Within r2SCAN, CaCu<sub>3</sub>Ga<sub>2</sub>Ru<sub>2</sub>O<sub>12</sub> (space group C2/m) is found to have a bulk elastic modulus of 215 GPa. Na<sub>2</sub>MgIrO<sub>4</sub> (space group P2/m) was studied in r2SCAN, where its binding energy per atom relative to free atoms (SOC included) equals 4.49 eV per atom. Within r2SCAN+U, CaMgCo<sub>2</sub>F<sub>8</sub> (space group Cmmm) is found to have a mean Ca Bader volume of 11.4 Å³, a mean Mg Bader volume of 4.6 Å³, a mean Co Bader volume of 9.5 Å³ and a mean F Bader volume of 14.2 Å³. Ag<sub>3</sub>(PO<sub>4</sub>)<sub>2</sub> (space group P-1) was studied in r2SCAN, where its magnetic moment per atom equals 0.00 Bohr magnetons per atom. Within r2SCAN, TmNiSi<sub>2</sub> (space group Cmcm) is found to have a stiffness coefficient c<sub>44</sub> of 92.7 GPa, a stiffness coefficient c<sub>55</sub> of 76.7 GPa and a stiffness coefficient c<sub>66</sub> of 79.5 GPa. MgIrPtGa (space group F-43m) was studied in r2SCAN, where its R(450 nm) equals 44 %, its R(550 nm) equals 52 %, its R(633 nm) equals 55 % and its R(650 nm) equals 56 %. Within r2SCAN, PtAgZn<sub>2</sub> (space group Fm-3m) is found to have a theoretical band gap E<sub>g</sub> of 0.00 eV. C<sub>11</sub>H<sub>14</sub>Cl<sub>2</sub>O (space group P2<sub>1</sub>) was studied in r2SCAN+rVV10, where its 3p-projected electron count per Cl site in the occupied bands equals 5.1 and its centre of gravity of the occupied Cl 3p states with respect to the top of the valence band equals -2.64 eV. NaDyCu<sub>2</sub>F<sub>8</sub> (space group I422) was studied in r2SCAN (remark: 4f levels left out), where its energy above the hull (EAH) equals 0.0 meV/atom, its ρ equals 5.26 g/cc and its total magnetization excluding 4f moments equals 0.00 μB per formula unit. Within r2SCAN, Ba3Pd7B2 (space group R-3m) is found to have a ρλ figure of merit along the worst transport axis of 43.8 ×10⁻¹⁶ Ω m². MnZrO<sub>3</sub> (space group R3c) was studied in r2SCAN+U, where its modulus of rigidity (G) equals 74.9 GPa, its modulus of elasticity equals 197 GPa, its lateral contraction ratio ν equals 0.31, its ρ equals 5.28 g/cc, its inverse volume compressibility equals 174 GPa and its A<sub>U</sub> equals 0.05. Within r2SCAN, Au5Ge2Sb2 (space group C2/m) is found to have an Au-5d N(E<sub>F</sub>) per eV per Au atom of 0.12, a Ge-4s N(E<sub>F</sub>) per eV per Ge atom of 0.098, a Ge-4p N(E<sub>F</sub>) per eV per Ge atom of 0.57, a Sb-5s N(E<sub>F</sub>) per eV per Sb atom of 0.045 and a Sb-5p N(E<sub>F</sub>) per eV per Sb atom of 0.50. Within r2SCAN, LiCaOCl (space group P63mc) is found to have a hole effective mass m<sub>h</sub>* in the (001) plane of 5.9 m_0 and a hole mass parallel to the c-axis of 46 m_0. Within r2SCAN, Ba<sub>2</sub>Ag<sub>3</sub>Ga<sub>4</sub>Al (space group P-4m2) is found to have an unsigned quadrupole coupling constant (QCC) of Al of 3.59 MHz and a highest pure quadrupole resonance frequency of aluminum of 1.08 MHz. Sr5Rh2 (space group C2/c) was studied in r2SCAN, where its theoretical band gap E<sub>g</sub> equals 0.00 eV. Ca<sub>2</sub>Ag<sub>2</sub>IrO<sub>6</sub> (space group C2/m) was studied in r2SCAN, where its average volume per atom equals 16.2 Å3/atom.